Calculations on a bilayer of α-In2Se3-type In2S3 (fourfold side down) on α-In2Se3-type In2S3 (fourfold side up) in AcBbA CbBaC stacking (site letters run upward through the stack, cations lowercase and anions uppercase) with LDA (remark: not checked against measurements; a layer's own planes slip at some shifts, so it may keep its form only by symmetry) yield a calculated energy band gap of 0.90 eV. With optB88-vdW//r2SCAN+rVV10, we obtain for HfI4 adsorbed on a full inhibitor layer of 3-hexyne (bound by hexyne → C6H9* + ½ H2; 2.7 per nm²) on Cu (111), bare (simulation cell cross-section 1.48 nm²) (remark: not checked against measurements; the inhibitors move aside, over an unknown barrier) an adsorption energy for molecular (undissociated) adsorption, negative if favourable of -1.30 eV. Calculations on an O atom (bonded to 3 Ga at 1.85 to 1.96 Å) in amorphous In-Ga-Zn oxide (In:Ga:Zn = 1:3:2) (defect-free, quenched sample 4) with r2SCAN with semicore states (remark: such values missed their lab check; a learned potential made the glass) yield a ¹⁷O quadrupole coupling constant (C_Q) of 5.69 MHz. With transition-state theory on r2SCAN+rVV10, we obtain for the reaction O-H* + Ru(tmm)(CO)3 → O-Ru(CO)3(tmm·H)* (Ru(tmm)(CO)3 = tricarbonyl(trimethylenemethane)ruthenium) at a full inhibitor layer of 2,2,6,6-tetramethyl-3,5-heptanedione (enol) (bound by Hthd + OH* → C11H19O2* + H2O; 1.4 per nm²) on amorphous SiO2 with 4.1 OH per nm² (1.45 nm² cell, gas at 10 Pa) (remark: not checked against measurements; an unconfirmed saddle; one patch of a glass that a learned potential made; the reference layer relaxed to a lower form; the slab has a lower form; with estimated vibrations) an Arrhenius parameter Ea for the rate constant from the adsorbed state at 250 °C of 1.97 eV, a log10 of the attempt frequency for reaction from the adsorbed state in s⁻¹ at 250 °C of 11.9, a log10 of the rate constant from the adsorbed state in s⁻¹ at 250 °C of -7.0, a decadic logarithm of the reverse reaction rate constant, k in s⁻¹, at 250 °C of 4.5 and a log10 of the forward rate per site in s⁻¹ at 250 °C, ignoring the reverse reaction of -16.2. Calculations on an O atom (bonded to 1 Ga and 3 Zn; to 1 Ga and 2 Zn without the defect; 3.19 Å from the defect) at an O vacancy holding one H (charge +1; as H on metal; the missing O was bonded to 1 In and 2 Zn; nearest metals Zn at 1.8 Å, In at 2.2 Å, Zn at 2.3 Å, In at 2.8 Å and Ga at 3.1 Å) in amorphous InGaZnO4 (cooled at 270 K/ps) with LAK on r2SCAN geometries (remark: such values missed their lab check; a learned potential made the glass; includes a lasting rearrangement of the glass) yield a ¹⁷O quadrupole coupling constant (C_Q) of -3.68 MHz. Calculations on aqueous [Si(C2H4NO2)(OH)5]²⁻ (octahedral, singlet, ligand bound by 1 amine N; ligand, in any protonation state: glycinate) with ωB97M-V/SMD//B3LYP-D4 with 12 explicit outer waters yield a sum of IAO charges on the outer-shell water molecules of -0.73 e. With PBEsol at r2SCAN's lattice, we obtain for a Si-on-Y substitution adjacent to an Al-on-Y substitution (Si_Y–Al_Y) in bixbyite yttria (charge -1, C1 symmetry, local vibrational mode: the 3rd highest of 5 found about its light atoms, mainly a stretch of O-Al) (remark: its lab check passed, but had no case like this; the structure may be metastable in r2SCAN) a harmonic wavenumber of 638 1/cm. With r2SCAN ΔSCF on r2SCAN+rVV10 geometries, we obtain for the rutile TiO2 (110) surface after fluorination (5.2 × 10¹⁴ terminal and 5.2 × 10¹⁴ bridging F atoms/cm²) (remark: its lab check passed, but had no case like this; one of several forms of this termination; the surface is metastable, as it has a lower form; its calibration, in a metal, may not carry over) a Ti 2p3/2 core-electron binding energy (CEBE) in the slab interior at ~5 Å depth, referred to vacuum and anchored to one measured line of 465.08 eV.